Calculated properties

When the FeCo3Al2(110) surface (#123) is calculated with RPBE, the adsorption energy of intact N2 (RPBE) is -0.47 eV.